| Crystal | Symmetry | System | Functional | Result |
|---|---|---|---|---|
| LaMg11Hg | C2/m | - | BEEF-vdW | average volume per atom 24.2 Å³ per atom |
| K2Zn3S4 (112) | Ibam | - | r2SCAN+rVV10 | surface energy 0.48 J/m2 |
| U2Pt3Al | P63/mmc | - | r²SCAN | average volume per atom 18.4 Å³ per atom |
| NiPd3Sb2 | Cmc21 | - | r²SCAN | B0 138 GPa |
| Pd2Ag | I4/mmm | - | r2SCAN with the RPA's correction | mean energy of a vacancy set including the random-phase approximation correction 1.55 eV |
| La8InAl7O24 | Pm-3m | - | r2SCANh | E_f -3.50 eV per atom |
| LuAgSb2 | P4/nmm | - | r²SCAN | average volume per atom 23.9 Å³ per atom |
| K16Na16GeO3(TeO3)15 | P3 | - | HSE | computed E_gap 4.74 eV |
| nickel(II) perchlorate | R-3 | scheme: MBD-FI, parts: layers | HSE06+TS (on r2SCAN+U+rVV10's structures) | interlayer binding energy at the HSE06+TS level 9.0 meV Å⁻² |
| Fe4CoSi (001) | P4/mmm | - | r²SCAN | electron work function 4.75 eV |
| tristrontium diarsenate | R-3m | - | r2SCAN+rVV10 | theoretical density 5.04 g/cm³; energy relative to competing phases -174 meV atom⁻¹; cohesive energy per atom 5.26 eV per atom |
| disodium molybdate (210) | Fd-3m | - | r²SCAN | surface energy 0.62 J/m2 |